Computed values

TaSF2 (P4/mmm, #123); DFT (PBE); theoretical band gap Eg 0.00 eV
SnO2 (tin(IV) oxide) (P6222, #180); GW (G0W0@PBE); theoretical band gap Eg 3.95 eV [experimental value: SnO2 (tetragonal, P42/mnm): band gap 3.6 eV]
MoTe2 (molybdenum(IV) telluride), two-dimensional (2D) nanosheet; MS2; theoretical band gap Eg 1.22 eV
HfGeO4 (Cmmm); PW91; theoretical band gap Eg 1.45 eV